Calculated properties

formula & symmetry & functional & VB1–VB2 splitting [eV] \\
\hline
InHfSbO6 & P-31c & r²SCAN & 0.00 \\
NbLi$_3$S$_4$ & I-43m & r²SCAN & 0.00 \\
Ag8SiS6 & Pna21 & r²SCAN & 0.00 \\
CeCs$_2$Br$_2$Cl$_4$ & I4/mmm & r²SCAN+rVV10 & 0.00 \\
Sr2GaAlTe5 & Cmc21 & r²SCAN+rVV10 & 0.01 \\
C4H6N2O & Fdd2 & r²SCAN+rVV10 & 0.15 \\
K2Na(NH2)3 & P42/m & r²SCAN & 0.00 \\
K$_2$SnCl$_4$·H$_2$O & Pnma & r²SCAN & 0.00 \\